DFT results

Within ωB97M-V//ωB97X-D3(BJ), SnOBr → SnO + Br (gas phase) (remark: not checked against measurements) is found to have a bond dissociation energy at 0 K of 1.40 eV.
the reaction 1/2 [Al(N(CH3)2)3]2(g) + RhCp(CO)2(g) → RhAl(s) + CpH(g) + 3 CH3NCH2(g) + 2 CO(g) + H2(g) was studied in optB88-vdW//rev-vdW-DF2 (remark: this method missed its lab check, putting depositions too far uphill), where its electronic reaction energy equals 4.65 eV, its reaction free energy with each gas at 1 bar (200 °C) equals 0.03 eV, its reaction free energy with each gas at 1 bar (300 °C) equals -0.81 eV and its reaction free energy with each gas at 1 bar (400 °C) equals -1.64 eV.
Hf(NH)Br(ads) → Hf(NH)(ads) + Br(ads) on HfN(100) with mixed Hf/N termination was studied in harmonic transition-state theory on rev-vdW-DF2 (remark: this method missed its lab check on barriers; the program warned about an electronic state), where its log10 of the forward rate constant in s⁻¹ (200 °C) equals 3.7, its log10 of the forward rate constant in s⁻¹ (300 °C) equals 5.3, its log10 of the forward rate constant in s⁻¹ (400 °C) equals 6.4 and its log10 of the backward rate constant in s⁻¹ (300 °C, per site at unit coverages) equals 11.6.
The F_i-Zr_Si associate in alpha-quartz SiO2 (charge -1, atom: F with 1 Zr at 2.01 Å and 3 O at 2.49 to 2.56 Å, part of the defect) was studied in r2SCAN, where its Bader charge of F (ground state) equals -0.78 e.
Within harmonic free energies on r²SCAN+rVV10//rev-vdW-DF2, atomic I overlayer on the Si-Ti co-terminated (0001) face of Ti5Si3 (surface cell area 1.44 nm²) (remark: not checked against measurements; rough, and ignores reactions) is found to have an equilibrium coverage (200 °C, under 10 Pa of I2) of 6.3 per nm², an equilibrium coverage (300 °C, under 10 Pa of I2) of 6.3 per nm² and an equilibrium coverage (400 °C, under 10 Pa of I2) of 6.3 per nm².
Within r²SCAN+rVV10, a free-standing β-Ga2O3 (001) slab (C2/m phase) with 4 cation layers (clean slab, indexed to a 12.2 × 3.0 × 5.8 Å bulk cell) (remark: not checked against measurements; it may have no barrier to the lower form; only metastable; the k-mesh can miss a band edge) is found to have an ionisation energy (face with the higher vacuum level) of 8.34 eV, an ionisation energy (face with the lower vacuum level) of 6.92 eV, an electron affinity (face with the higher vacuum level) of 6.78 eV, an electron affinity (face with the lower vacuum level) of 5.36 eV and a theoretical band gap (counting any surface states) of 1.56 eV.
Within r2SCAN, an O atom (bonded to 1 In, 1 Ga and 1 Zn; 3.88 Å from the defect) at an O vacancy (charge +2; the missing O was bonded to 1 In and 2 Ga; nearest metals Ga at 1.9 Å, Ga at 2.2 Å, In at 2.7 Å, Ga at 3.2 Å and Zn at 3.5 Å) in low-density amorphous structure of InGaZnO4 at 5.24 grams per cubic centimetre (remark: not checked against measurements; a learned potential made the glass; without the cell's charged background, about 0.2 eV higher per unit of positive charge; with the core hole its sign may differ) is found to have an initial-state O 1s binding-energy shift (relative to its element's mean in the defect-free film) of 0.21 eV and an initial-state O 1s binding-energy shift (relative to the same atom without the defect) of 0.19 eV.
Within LAK on r²SCAN geometries, an O atom (bonded to 3 In and 1 Zn at 2.05 to 2.26 Å) in amorphous indium gallium zinc oxide with an atomic ratio of In:Ga:Zn = 1:2:1 (quenched, defect-free, sample ID 3) (remark: such values missed their lab check; a learned potential made the glass) is found to have a quadrupole coupling C_Q of ¹⁷O of -2.50 MHz.
Within a collision-limit estimate on PBE0-D3(BJ), the gas-phase reaction [AlH2(NMe2)]2 → 2 AlH2(NMe2) (remark: not checked against measurements) is found to have a log10 of an upper bound on the high-pressure rate constant in s⁻¹ (200 °C) of -5.8, a log10 of an upper bound on the high-pressure rate constant in s⁻¹ (300 °C) of -1.4 and a log10 of an upper bound on the high-pressure rate constant in s⁻¹ (400 °C) of 1.6.
an antipolar Pbca HfO2 (211) slab in vacuum (5 cation layers) (indexed in a 10.0 × 5.2 × 5.0 Å basis, double-sided H2O adsorption, 8 per side per 89 Å² cell) was studied in PBEsol on r²SCAN+rVV10 geometries (remark: the same calculation in r2SCAN+rVV10 missed its lab check), where its surface energy (mean of both faces, relative to the crystal and free H2O at 0 K) equals -0.38 J/m² and its energy change from the bare film (per H2O taken up, negative if favorable) equals -1.173 eV.
Within optB88-vdW//rev-vdW-DF2, the (10-11) surface plane of WAl5 (P6322, hexagonal) (outer planes as cut: Al/Al/Al/W at depths of 0.0/0.3/0.7/1.0 Å) (remark: not checked against measurements; the surface reconstructs far from this termination) is found to have a work function of 4.43 eV.
Y3Ni6Al2 (Im-3m) (r2SCAN structure) was studied in r²SCAN with spin–orbit coupling + Boltzmann transport with a constant mean free path (remark: not checked against measurements), where its transverse orbital magnetoresistance Δρ/ρ (averaged over three axes, with field times mean free path at 100 T nm) equals 3.7 %, its transverse orbital magnetoresistance Δρ/ρ (averaged over three axes, with field times mean free path at 1000 T nm) equals 70 %, its longitudinal orbital magnetoresistance Δρ/ρ (averaged over three axes, with field times mean free path at 100 T nm) equals 2.1 % and its longitudinal orbital magnetoresistance Δρ/ρ (averaged over three axes, with field times mean free path at 1000 T nm) equals 32 %.
Within binary-encounter-Bethe (BEB) theory on Hartree-Fock orbitals with an ωB97M-V threshold, gaseous Mg(thd)2 (name: bis(2,2,6,6-tetramethyl-3,5-heptanedionato)magnesium) (remark: not checked against measurements) is found to have a total electron-impact ionization cross section at 10 eV of 0.701 Å², a total electron-impact ionization cross section at 12 eV of 1.62 Å², a total electron-impact ionization cross section at 15 eV of 5.52 Å², a total electron-impact ionization cross section at 20 eV of 17.7 Å², a total electron-impact ionization cross section at 30 eV of 37.2 Å² and a total electron-impact ionization cross section at 50 eV of 54.6 Å².
Within HSE06, F_S–V_S complex with both defects in the same S plane of free-standing monolayer 2H-MoS2 (remark: a lower bound, as the guest's own compounds aren't counted; not checked against measurements) is found to have a formation energy when neutral (Mo-rich, with F from F2 gas) of -0.67 eV and a formation energy when neutral (S-rich, with F from F2 gas) of 2.25 eV.
tetragonal (P42/nmc) ZrO2:La with La at a cation-site fraction of 12.5% and compensating V_O at an O-site fraction of 3.12% (on a (111) polar-phase template at -2% epitaxial strain, in its own energetically favored orientation, one Zr28La4O62 quasirandom configuration) was studied in r2SCAN (remark: not checked against measurements; the tetragonal cell is distorted, and is tetragonal only on average), where its shortest edge of the pseudocubic cell equals 5.150 Å, its middle edge of the pseudocubic cell equals 5.164 Å and its longest edge of the pseudocubic cell equals 5.260 Å.
one adsorbed Cu atom at an A-type step (square microfacet) of Cu(111) with an alternating Cu–Ge step edge was studied in transition-state theory on PBEsol with r²SCAN+rVV10's prefactor (remark: the same calculation in r2SCAN+rVV10 missed its lab check on barriers; the added element's arrangement is assumed; the prefactor is assumed, and may be tenfold off; only a scale, as the barrier is under 3 kT), where its rate per path of descending the step by exchange (400 °C) equals 1.8e+11 s⁻¹.